Simulation summary

ordered NaTa0.5Nb0.5O3 (R3)
functional: MS2
remark: doubtful
hole eff. mass (directional harmonic avg.): 4.085 mₑ

ordered Hf0.5Ti0.5O2 (P-4m2)
functional: DFT (PBEsol)
mass per unit volume: 7.845 g/cc
average distance from each atom to its closest neighbor: 1.977 Å
unit-cell edge length a: 3.467 Å
c-axis lattice parameter: 5.113 Å
mean separation ⟨d⟩ between titanium and its 4 closest neighbors: 1.953 Å
experiment: Hf0.5Ti0.5O2 (Pbcn): density = 7.21 g/cm³